* tetragonal TeO2(100) covered by orthorhombic ScSi(001): r2SCAN+rVV10 (remark: this method failed a lab check: work of separation) work of separation 2.32 J m-2